{"compound": "slab model of the tetragonal HfO2 (112) surface (P42/nmc, free-standing, 10 cation layers)", "system": "indices based on a 3.6 × 3.6 × 5.2 Å unit cell, bare surfaces", "method": "one-shot HSE06 on r2SCAN+rVV10 orbitals and geometries", "remark": "not checked against measurements; the film left that phase as it relaxed, and what it became depends on the search", "excess energy per surface area (mean of both faces, relative to the crystal) [J/m²]": 1.313, "energy relative to the bulk monoclinic (P21/c) phase [meV per cation]": 453.4}